Relaxed structures from a DFT study of In on Al's site near the interface of amorphous Al2O3 on amorphous In3GaZn2O8

They can include metastable forms and reference structures, such as a clean host or a free molecule. Learned potentials proposed many of the starting structures, and made any amorphous part.

A periodic cell (Al51Ga10In31O158Zn20), relaxed in r2SCAN:
270
Lattice="11 0 0 0 11 0 0 0 26.1985" pbc="T T T"
O 7.539 9.474 0.239
O 0.329 10.064 0.201
In 8.238 3.519 0.39
In 2.548 3.737 0.638
O 5.542 7.16 0.625
Zn 6.944 0.24 0.807
Zn 3.6 0.328 0.765
O 9.218 5.182 1.009
Ga 5.726 5.267 1.045
O 5.967 3.189 1.149
In 3.462 7.445 1.095
In 9.395 9.106 1.071
O 1.31 7.727 1.155
O 3.848 5.211 1.409
In 0.085 6.023 1.416
Zn 0.043 2.408 1.622
O 9.175 2.235 1.698
O 3.271 9.665 1.728
O 3.291 2.028 1.9
Zn 1.335 9.714 1.948
O 1.034 3.965 2.267
O 5.85 0.105 2.419
O 9.438 7.489 2.399
O 0.858 0.776 2.555
O 8.85 10.522 2.556
Zn 8.451 5.726 2.715
In 5.326 2.114 2.79
O 6.518 5.624 2.755
O 3.936 7.25 3.155
Zn 4.121 5.181 3.408
Ga 10.317 0.082 3.51
Ga 2.336 1.528 3.453
Zn 8.867 2.731 3.52
O 0.563 6.498 3.608
O 0.237 9.428 3.617
In 4.285 9.447 3.555
O 7.16 1.968 3.923
O 9.438 4.504 4.011
Ga 10.188 7.725 4.108
In 7.263 10.691 4.129
O 4.705 3.521 4.205
O 6.151 8.914 4.204
O 3.558 0.368 4.254
In 0.643 4.421 4.316
Zn 2.308 7.11 4.274
O 10.048 1.51 4.59
In 6.405 6.877 4.57
O 2.646 5.279 4.813
O 1.777 2.566 4.867
O 8.533 7.12 4.998
O 2.95 8.705 5.197
Zn 1.179 9.469 5.35
O 8.866 10.156 5.528
In 6.329 2.866 5.621
O 6.849 4.983 5.678
O 10.846 8.084 5.885
Zn 4.311 0.491 6.027
O 6.352 0.485 5.962
In 8.954 4.994 6.058
In 3.174 3.872 6.157
O 0.103 4.815 6.318
O 5.133 6.907 6.258
In 9.158 1.035 6.45
Zn 1.206 1.551 6.483
O 4.533 2.358 6.605
O 8.156 2.944 6.738
In 8.877 8.408 6.821
O 1.268 10.627 6.833
Zn 0.384 6.554 7.061
In 3.876 8.258 7.101
Zn 5.857 5.467 7.312
O 10.66 1.834 7.539
O 9.364 6.433 7.642
O 4.294 10.301 7.593
O 2.132 2.833 7.687
O 1.776 7.753 7.855
O 7.138 8.727 7.919
In 6.414 10.752 7.982
O 4.176 4.694 8.072
Ga 0.945 9.473 8.196
O 8.343 0.527 8.342
In 3.994 2.529 8.687
In 7.774 2.761 8.841
O 10.178 9.184 8.768
O 5.942 1.694 8.912
O 6.842 4.806 8.896
In 0.405 3.025 9.017
Zn 8.652 5.583 9.246
O 4.337 8.034 9.208
O 9.49 3.836 9.614
Zn 2.293 7.491 9.795
In 6.53 8.137 9.833
O 1.789 9.663 9.835
In 3.933 10.113 9.868
O 3.21 1.076 9.966
In 4.835 5.167 10.046
In 9.282 0.043 10.108
O 6.063 10.171 10.17
O 8.502 7.234 10.335
Ga 10.168 8.06 10.311
O 10.813 1.393 10.41
O 1.813 3.725 10.368
O 0.53 6.901 10.589
Zn 1.455 0.448 10.658
O 4.632 3.218 10.717
O 7.974 1.642 10.829
Zn 5.981 1.611 10.925
O 3.204 6.285 11.034
O 6.006 6.502 11.105
Ga 2.987 2.742 11.541
O 9.868 9.513 11.5
In 9.38 2.872 11.725
In 1.418 5.308 11.822
O 3.728 9.487 11.981
Zn 7.896 6.43 12.06
O 8 4.514 12.228
O 2.102 1.282 12.309
In 4.47 7.439 12.294
O 10.83 4.053 12.466
O 5.255 1.123 12.633
O 6.246 8.485 12.711
O 2.867 4.079 12.811
Zn 5.551 10.261 12.764
O 10.063 1.417 13.307
Ga 9.928 8.947 13.281
O 8.721 7.538 13.464
Ga 0.871 1.444 13.624
In 2.476 9.475 13.642
O 0.636 8.384 13.718
O 0.964 5.67 14.046
O 3.398 7.539 14.015
Ga 5.796 1.895 14.19
O 5.473 3.722 14.25
Al 0.007 4.236 14.189
In 7.524 4.195 14.175
O 7.628 2.132 14.347
Zn 3.699 4.422 14.416
In 7.127 8.43 14.604
O 1.335 10.95 14.586
O 6.316 10.386 14.686
O 0.98 2.889 14.752
O 9.408 9.896 14.81
Al 0.77 7.11 14.95
In 9.162 1.025 15.201
O 9.537 4.519 15.16
O 7.277 5.884 15.41
O 3.071 9.398 15.729
O 4.032 5.78 15.907
O 10.227 7.282 15.865
Al 3.632 7.653 15.865
O 5.215 1.509 15.958
Al 8.976 6.032 16.022
O 5.581 7.715 15.989
O 1.915 6.918 16.248
Al 6.154 0.027 16.298
O 3.005 3.543 16.301
Al 9.765 8.975 16.321
Al 1.831 10.534 16.281
Al 5.735 5.898 16.437
Al 1.232 2.652 16.524
O 8.085 8.444 16.647
O 10.392 2.069 16.676
Al 2.368 5.221 16.713
O 7.839 0.366 16.801
O 2.073 1.155 16.882
Al 4.552 2.87 16.933
O 0.279 9.749 16.944
O 0.649 4.336 17.045
O 5.747 4.196 17.191
Al 9.776 3.614 17.344
O 5.497 9.856 17.438
Al 6.532 8.294 17.52
O 8.876 5.198 17.582
O 8.033 2.902 17.782
O 3.835 7.766 17.889
O 6.583 6.429 18.006
Al 7.253 4.468 18.124
O 2.579 10.277 18.228
Al 7.91 1.248 18.328
Al 4.071 9.418 18.361
O 4.204 2.079 18.456
O 2.537 5.324 18.465
Al 2.547 1.163 18.709
Al 0.817 9.647 18.683
O 1.419 2.595 18.797
Al 2.682 6.986 18.965
Al 1.086 4.396 19.081
O 6.464 0.65 19.17
O 10.185 3.517 19.16
O 1.305 8.031 19.179
O 6.82 8.579 19.272
O 10.124 9.12 19.275
O 9.309 0.916 19.365
O 0.022 5.785 19.448
Al 10.868 1.879 19.528
O 0.764 0.232 19.565
Al 7.189 6.845 19.716
O 7.472 4.759 19.879
Al 9.414 5.061 19.939
Al 10.636 7.468 19.917
Al 5.065 1.592 19.964
O 8.9 6.833 20.05
O 4.511 9.398 20.152
Al 6.358 10.042 20.291
Al 9.452 10.386 20.265
O 3.338 0.924 20.396
O 3.403 6.817 20.564
O 1.81 4.34 20.903
O 5.905 6.431 20.89
O 5.888 2.876 20.972
O 7.946 10.254 21.081
O 0.411 1.932 21.272
Al 6.11 4.673 21.323
Al 4.797 7.808 21.309
O 5.546 0.408 21.388
Al 0.922 0.218 21.465
Al 3.77 10.529 21.48
O 9.814 4.653 21.623
Al 2.914 5.525 21.649
O 0.121 7.46 21.631
O 2.057 9.86 21.551
O 10.384 10.426 21.742
O 6.135 8.825 21.988
Al 1.343 3.121 22.088
O 4.332 4.602 22.211
Al 6.479 1.718 22.299
Al 1.674 8.18 22.393
Al 0.08 5.777 22.521
O 3.59 8.292 22.596
O 8.143 2.303 22.687
Al 7.529 9.599 22.663
O 7.155 4.87 22.831
O 1.853 6.325 22.811
O 2.735 2.428 23.001
Al 8.794 4.105 22.97
O 0.61 4.064 23.336
O 3.956 10.934 23.295
O 0.984 0.441 23.437
Al 10.416 10.008 23.436
Al 4.111 3.418 23.512
O 8.945 8.909 23.476
O 7.007 0.1 23.581
O 5.559 2.408 23.687
O 9.78 5.895 23.764
Al 2.622 0.875 23.881
O 0.715 8.824 23.864
O 4.959 6.434 24.095
Al 6.51 5.764 24.237
Al 4.099 7.906 24.218
Al 8.499 1.493 24.255
Al 9.202 7.384 24.419
Al 5.383 10.8 24.351
O 9.799 0.325 24.574
O 9.312 3.365 24.599
O 7.508 7.117 24.846
O 5.338 9.099 24.828
Al 0.039 3.852 24.966
O 3.973 3.389 25.295
O 2.772 8.039 25.349
Al 0.503 0.608 25.36
O 2.323 0.617 25.558
Al 5.653 2.586 25.591
O 6.557 4.603 25.574
Al 0.98 8.405 25.622
O 7.429 1.786 25.654
O 5.16 0.765 25.828
O 10.226 7.764 25.797
Al 6.506 8.213 25.833
O 0.436 2.333 25.859
O 0.99 4.956 25.968

A periodic cell (Al51Ga10In31O158Zn20), relaxed in r2SCAN:
270
Lattice="11 0 0 0 11 0 0 0 26.1985" pbc="T T T"
O 0.333 10.062 0.219
O 7.538 9.467 0.251
In 8.247 3.511 0.395
In 2.552 3.726 0.642
O 5.551 7.157 0.655
Zn 6.94 0.232 0.812
Zn 3.612 0.316 0.77
O 9.225 5.171 1.026
Ga 5.73 5.26 1.053
In 3.466 7.433 1.105
In 9.395 9.105 1.079
O 5.971 3.179 1.16
O 1.312 7.723 1.175
O 3.851 5.199 1.419
In 0.086 6.02 1.426
Zn 0.048 2.409 1.628
O 9.181 2.227 1.711
O 3.273 9.657 1.738
O 3.295 2.018 1.91
Zn 1.338 9.71 1.956
O 1.043 3.955 2.284
O 5.846 0.092 2.431
O 9.429 7.486 2.409
O 0.858 0.772 2.565
O 8.844 10.517 2.569
Zn 8.449 5.721 2.722
In 5.326 2.105 2.795
O 6.517 5.605 2.771
O 3.94 7.236 3.167
Zn 4.114 5.164 3.416
Ga 10.316 0.085 3.507
Ga 2.337 1.523 3.459
Zn 8.865 2.722 3.528
O 0.551 6.487 3.621
O 0.225 9.423 3.618
In 4.289 9.44 3.556
O 7.159 1.957 3.932
O 9.432 4.495 4.023
Ga 10.177 7.72 4.115
In 7.26 10.681 4.137
O 4.694 3.503 4.221
O 6.144 8.908 4.23
O 3.551 0.357 4.264
In 0.635 4.41 4.328
Zn 2.301 7.096 4.264
O 10.044 1.5 4.606
In 6.395 6.864 4.572
O 2.638 5.269 4.825
O 1.772 2.552 4.879
O 8.522 7.109 5.007
O 2.94 8.693 5.189
Zn 1.172 9.462 5.337
O 8.849 10.146 5.55
In 6.325 2.85 5.629
O 6.839 4.963 5.692
O 10.838 8.077 5.891
Zn 4.3 0.482 6.033
O 6.343 0.484 5.973
In 8.943 4.989 6.063
In 3.17 3.851 6.155
O 0.09 4.793 6.336
O 5.123 6.88 6.256
In 9.149 1.022 6.462
Zn 1.196 1.53 6.488
O 4.531 2.345 6.626
O 8.155 2.932 6.751
In 8.866 8.399 6.831
O 1.29 10.606 6.826
Zn 0.37 6.538 7.066
In 3.846 8.226 7.078
Zn 5.841 5.444 7.32
O 10.662 1.768 7.577
O 9.344 6.425 7.644
O 4.291 10.279 7.598
O 2.122 2.821 7.689
O 1.758 7.73 7.862
O 7.109 8.739 7.911
In 6.397 10.758 7.992
O 4.168 4.675 8.097
Ga 0.912 9.444 8.17
O 8.318 0.527 8.36
In 3.98 2.522 8.702
O 10.151 9.17 8.748
In 7.765 2.764 8.846
O 5.929 1.681 8.947
O 6.828 4.812 8.918
In 0.399 3.028 9.008
O 4.302 7.981 9.165
Zn 8.652 5.585 9.264
O 9.489 3.839 9.603
Zn 2.29 7.477 9.822
In 6.485 8.066 9.773
O 1.74 9.663 9.812
In 3.864 10.071 9.809
O 3.2 1.06 9.977
In 9.29 0.066 10.107
In 4.815 5.178 10.067
O 6.002 10.084 10.232
O 8.489 7.247 10.324
Ga 10.159 8.072 10.32
O 10.806 1.424 10.434
O 1.808 3.726 10.366
O 0.52 6.902 10.591
Zn 1.428 0.431 10.659
O 7.97 1.667 10.846
O 4.615 3.223 10.751
Zn 5.994 1.756 10.967
O 3.205 6.271 11.08
O 5.992 6.521 11.13
Ga 2.945 2.721 11.539
O 9.892 9.555 11.481
In 9.389 2.904 11.729
In 1.419 5.311 11.841
O 3.673 9.376 11.916
Zn 7.895 6.465 12.074
O 8.014 4.534 12.202
O 2.08 1.252 12.311
Zn 5.532 10.166 12.283
O 10.839 4.078 12.483
In 4.481 7.303 12.461
O 5.313 1.034 12.617
O 2.843 4.022 12.833
O 6.162 8.49 12.848
O 10.037 1.459 13.335
Ga 9.94 9.016 13.286
O 8.704 7.65 13.395
Ga 0.858 1.442 13.637
In 2.499 9.489 13.644
O 0.636 8.416 13.689
O 0.982 5.683 14.087
O 3.288 7.53 14.077
Al 0.021 4.243 14.211
In 7.479 4.281 14.15
Ga 6.036 1.259 14.253
O 5.498 4.915 14.274
O 7.573 2.231 14.357
Zn 3.62 4.478 14.434
O 1.332 10.955 14.59
In 7.151 8.476 14.654
O 0.977 2.882 14.763
O 9.413 9.966 14.817
O 6.417 10.523 14.849
Al 0.784 7.163 14.947
In 9.177 1.105 15.248
O 9.556 4.489 15.178
O 7.454 6.023 15.418
O 3.07 9.428 15.746
O 10.207 7.356 15.828
Al 5.673 5.776 15.914
O 5.557 7.662 15.938
O 5.279 1.546 15.982
O 3.879 5.839 16.016
Al 9.082 6.02 16.047
Al 3.576 7.669 15.952
O 3.012 3.561 16.287
O 1.817 6.989 16.333
Al 9.736 9.033 16.336
Al 1.824 10.554 16.293
Al 6.215 0.066 16.541
Al 1.246 2.674 16.535
O 10.404 2.093 16.723
O 8.034 8.582 16.668
Al 2.317 5.265 16.754
O 7.916 0.463 16.877
O 2.092 1.178 16.881
Al 4.578 2.923 16.917
O 5.799 4.241 17.003
O 0.267 9.791 16.963
O 0.654 4.351 17.052
Al 9.782 3.643 17.386
Al 6.491 8.178 17.523
O 5.476 9.802 17.467
O 8.957 5.254 17.624
O 8.028 3.01 17.81
O 3.807 7.792 17.919
Al 7.228 4.641 18.062
O 6.654 6.431 18.064
O 2.572 10.314 18.253
Al 7.94 1.369 18.389
O 4.231 2.149 18.45
Al 4.049 9.428 18.403
O 2.511 5.334 18.507
Al 2.586 1.204 18.694
Al 0.805 9.667 18.699
O 1.435 2.603 18.814
Al 2.665 6.997 18.992
O 6.45 0.684 19.107
Al 1.079 4.408 19.131
O 10.221 3.54 19.191
O 1.306 8.066 19.229
O 6.797 8.587 19.286
O 10.111 9.137 19.286
O 9.304 0.983 19.435
O 0.027 5.811 19.491
O 0.725 0.229 19.608
Al 10.889 1.897 19.561
Al 7.202 6.873 19.75
O 7.478 4.777 19.882
Al 5.082 1.63 19.955
Al 9.403 5.084 19.951
Al 10.632 7.494 19.954
O 8.907 6.859 20.119
O 4.504 9.417 20.18
Al 6.362 10.044 20.284
Al 9.466 10.419 20.274
O 3.369 0.952 20.373
O 3.41 6.828 20.581
O 1.819 4.345 20.93
O 5.919 6.452 20.935
O 5.907 2.893 20.978
O 7.948 10.267 21.073
O 0.428 1.942 21.303
Al 6.145 4.692 21.316
Al 4.801 7.823 21.326
O 5.573 0.433 21.367
Al 0.911 0.224 21.497
Al 3.783 10.569 21.476
O 9.823 4.658 21.638
O 2.075 9.893 21.584
Al 2.927 5.534 21.667
O 0.126 7.485 21.666
O 10.373 10.433 21.775
O 6.129 8.851 22.01
Al 1.36 3.128 22.116
O 4.344 4.609 22.226
Al 6.492 1.735 22.3
Al 1.686 8.19 22.413
Al 0.085 5.785 22.531
O 3.59 8.283 22.621
O 8.157 2.303 22.7
Al 7.541 9.607 22.656
O 7.168 4.867 22.846
O 1.857 6.328 22.826
O 2.751 2.426 23.015
Al 8.808 4.106 22.984
O 3.98 10.95 23.292
O 0.62 4.069 23.358
O 0.987 0.453 23.463
Al 4.126 3.423 23.52
O 8.941 8.904 23.49
Al 10.411 9.998 23.46
O 7.022 0.102 23.589
O 5.573 2.412 23.696
O 9.79 5.893 23.783
Al 2.635 0.871 23.891
O 0.725 8.835 23.887
O 4.962 6.426 24.143
Al 6.516 5.756 24.249
Al 4.101 7.897 24.238
Al 8.498 1.479 24.262
Al 9.202 7.379 24.43
Al 5.398 10.792 24.353
O 9.801 0.317 24.597
O 9.321 3.362 24.617
O 5.335 9.095 24.847
O 7.512 7.108 24.864
Al 0.045 3.852 24.98
O 3.982 3.383 25.306
Al 0.514 0.605 25.366
O 2.773 8.032 25.369
O 2.336 0.604 25.568
Al 5.661 2.581 25.598
O 6.566 4.596 25.59
Al 0.984 8.403 25.639
O 7.435 1.779 25.666
O 5.17 0.757 25.833
O 10.229 7.763 25.809
Al 6.505 8.204 25.844
O 0.455 2.332 25.873
O 0.995 4.954 25.987

A periodic cell (Al51Ga10In31O158Zn20), relaxed in HSE06:
270
Lattice="11 0 0 0 11 0 0 0 26.1985" pbc="T T T"
O 7.535 9.466 0.247
O 0.323 10.056 0.208
In 8.242 3.523 0.395
O 5.529 7.179 0.619
In 2.573 3.743 0.66
Zn 6.932 0.229 0.805
Zn 3.6 0.329 0.771
O 9.236 5.167 1.031
Ga 5.735 5.295 1.049
O 5.984 3.192 1.145
In 3.458 7.456 1.097
O 1.306 7.705 1.143
In 9.38 9.088 1.076
O 3.862 5.215 1.415
In 0.095 6.003 1.421
Zn 0.053 2.403 1.617
O 9.182 2.254 1.705
O 3.266 9.663 1.746
O 3.298 2.026 1.917
Zn 1.328 9.707 1.95
O 1.047 3.96 2.278
O 5.856 0.125 2.429
O 9.455 7.486 2.398
O 0.861 0.779 2.572
O 8.854 10.499 2.57
Zn 8.462 5.723 2.729
In 5.352 2.124 2.778
O 6.522 5.659 2.757
O 3.912 7.251 3.149
Zn 4.119 5.164 3.417
Ga 10.32 0.074 3.506
Ga 2.345 1.522 3.469
Zn 8.874 2.706 3.536
O 0.562 6.484 3.609
O 0.243 9.427 3.63
In 4.256 9.428 3.577
O 7.16 1.959 3.944
O 9.438 4.488 4.025
Ga 10.196 7.722 4.104
In 7.252 10.69 4.143
O 4.723 3.5 4.192
O 6.129 8.921 4.195
O 3.525 0.333 4.281
In 0.643 4.418 4.319
Zn 2.309 7.083 4.286
O 10.037 1.474 4.609
In 6.415 6.892 4.581
O 2.656 5.252 4.83
O 1.773 2.561 4.879
O 8.528 7.125 4.985
O 2.934 8.679 5.218
Zn 1.174 9.462 5.378
In 6.32 2.869 5.62
O 8.827 10.158 5.562
O 6.85 4.981 5.679
O 10.823 8.083 5.884
Zn 4.327 0.493 6.035
O 6.354 0.488 5.982
In 8.95 4.977 6.056
In 3.141 3.858 6.192
O 0.095 4.831 6.3
O 5.149 6.921 6.262
In 9.141 1.031 6.469
Zn 1.181 1.556 6.505
O 4.529 2.372 6.611
O 8.129 2.937 6.75
In 8.861 8.397 6.808
O 1.217 10.627 6.858
Zn 0.357 6.562 7.066
In 3.874 8.251 7.106
Zn 5.849 5.456 7.308
O 10.626 1.902 7.522
O 9.334 6.42 7.63
O 4.312 10.28 7.589
O 2.127 2.821 7.722
O 1.76 7.755 7.863
O 7.149 8.733 7.922
In 6.42 10.751 7.995
O 4.168 4.686 8.077
Ga 0.932 9.468 8.222
O 8.342 0.533 8.371
In 3.999 2.511 8.695
In 7.769 2.762 8.848
O 10.173 9.181 8.796
O 5.946 1.695 8.938
O 6.825 4.8 8.904
In 0.385 3.009 9.046
Zn 8.632 5.581 9.248
O 4.333 8.021 9.193
O 9.471 3.829 9.636
Zn 2.256 7.503 9.807
In 6.514 8.117 9.802
O 1.798 9.652 9.847
O 3.235 1.036 9.936
In 3.939 10.088 9.863
In 4.797 5.182 10.039
In 9.278 0.061 10.137
O 6.055 10.132 10.168
O 8.478 7.229 10.347
Ga 10.133 8.073 10.335
O 10.832 1.367 10.397
O 1.763 3.767 10.386
O 0.496 6.92 10.625
Zn 1.496 0.461 10.664
O 4.584 3.237 10.715
O 7.98 1.66 10.85
Zn 5.967 1.63 10.943
O 3.177 6.301 11.035
O 5.968 6.515 11.089
O 9.829 9.52 11.524
Ga 2.944 2.832 11.563
In 9.352 2.901 11.756
In 1.372 5.345 11.846
O 3.714 9.482 12.003
Zn 7.859 6.462 12.086
O 2.104 1.354 12.303
O 8.003 4.545 12.296
In 4.443 7.435 12.297
O 10.827 4.035 12.492
O 5.303 1.106 12.655
O 2.859 4.161 12.826
O 6.207 8.443 12.773
Zn 5.546 10.238 12.778
O 10.076 1.438 13.337
Ga 9.914 8.963 13.309
O 8.697 7.572 13.496
Ga 0.886 1.465 13.636
In 2.477 9.448 13.672
O 0.622 8.404 13.755
O 0.896 5.701 14.033
O 3.396 7.529 14.032
Ga 5.818 1.868 14.219
In 7.512 4.192 14.223
Al 10.995 4.238 14.214
O 5.474 3.692 14.275
O 7.641 2.14 14.382
Zn 3.709 4.402 14.444
In 7.109 8.434 14.639
O 1.387 10.971 14.581
O 6.324 10.39 14.715
O 0.994 2.908 14.773
O 9.424 9.921 14.838
Al 0.752 7.116 14.973
In 9.173 1.038 15.221
O 9.538 4.513 15.207
O 7.28 5.871 15.452
O 3.061 9.381 15.75
O 4.037 5.776 15.937
O 10.216 7.289 15.894
Al 3.626 7.638 15.882
O 5.231 1.503 15.987
O 5.582 7.707 16.017
Al 8.976 6.031 16.056
Al 6.171 0.025 16.33
O 3.018 3.541 16.322
O 1.911 6.893 16.251
Al 9.761 8.985 16.337
Al 1.836 10.538 16.289
Al 1.234 2.655 16.546
Al 5.735 5.898 16.473
O 10.397 2.079 16.686
Al 2.379 5.214 16.742
O 8.08 8.458 16.661
O 7.852 0.378 16.822
O 2.072 1.156 16.898
Al 4.564 2.867 16.954
O 0.285 9.753 16.952
O 0.663 4.337 17.066
O 5.754 4.195 17.22
Al 9.785 3.621 17.357
Al 6.533 8.29 17.541
O 5.503 9.851 17.458
O 8.887 5.204 17.617
O 8.045 2.913 17.803
O 3.827 7.764 17.903
O 6.589 6.428 18.029
Al 7.262 4.473 18.146
O 2.583 10.281 18.238
Al 7.918 1.259 18.346
Al 4.07 9.415 18.368
O 4.208 2.078 18.474
O 2.537 5.326 18.49
Al 2.554 1.164 18.722
Al 0.821 9.651 18.689
O 1.425 2.595 18.809
Al 2.679 6.988 18.985
Al 1.084 4.396 19.095
O 6.47 0.658 19.18
O 10.2 3.523 19.173
O 1.306 8.036 19.191
O 6.814 8.571 19.29
O 10.131 9.124 19.281
O 9.32 0.923 19.375
Al 10.878 1.882 19.539
O 0.029 5.791 19.464
O 0.767 0.232 19.576
Al 7.192 6.84 19.738
O 7.474 4.767 19.899
Al 9.42 5.07 19.942
Al 10.64 7.473 19.927
Al 5.07 1.591 19.978
O 8.905 6.837 20.056
O 4.51 9.401 20.159
Al 6.358 10.042 20.3
Al 9.462 10.393 20.268
O 3.343 0.923 20.405
O 3.409 6.816 20.577
O 1.813 4.344 20.919
O 5.91 6.432 20.913
O 5.888 2.879 20.989
O 7.952 10.257 21.076
O 0.425 1.932 21.281
Al 6.113 4.675 21.345
Al 4.801 7.812 21.317
O 5.552 0.414 21.393
Al 0.928 0.218 21.472
Al 3.773 10.53 21.484
O 9.816 4.659 21.627
O 0.124 7.464 21.639
O 2.061 9.862 21.563
Al 2.916 5.528 21.664
O 10.387 10.432 21.746
O 6.136 8.841 21.983
Al 1.345 3.126 22.1
O 4.33 4.604 22.234
Al 6.487 1.722 22.312
Al 1.674 8.183 22.4
Al 0.078 5.781 22.52
O 3.59 8.294 22.601
O 8.145 2.321 22.702
Al 7.529 9.614 22.658
O 1.849 6.329 22.816
O 7.155 4.875 22.85
O 2.728 2.435 23.023
Al 8.805 4.134 22.988
O 0.603 4.069 23.343
O 3.957 10.945 23.293
O 0.985 0.439 23.441
Al 10.414 10.011 23.436
Al 4.114 3.413 23.527
O 8.941 8.919 23.47
O 7.005 0.11 23.573
O 5.558 2.402 23.699
O 9.765 5.904 23.751
Al 2.619 0.873 23.884
O 0.71 8.826 23.868
O 4.966 6.455 24.105
Al 6.51 5.777 24.249
Al 4.098 7.92 24.225
Al 8.517 1.519 24.261
Al 5.385 10.816 24.342
Al 9.199 7.395 24.409
O 9.8 0.329 24.569
O 9.322 3.372 24.611
O 7.508 7.133 24.842
O 5.337 9.116 24.822
Al 0.056 3.826 24.974
O 3.983 3.386 25.31
Al 0.506 0.591 25.357
O 2.772 8.048 25.356
O 2.324 0.599 25.556
Al 5.66 2.579 25.599
O 6.572 4.636 25.599
Al 0.972 8.405 25.625
O 7.436 1.796 25.653
O 5.167 0.763 25.831
O 10.216 7.776 25.788
Al 6.497 8.22 25.822
O 0.433 2.308 25.858
O 1.002 4.919 25.985
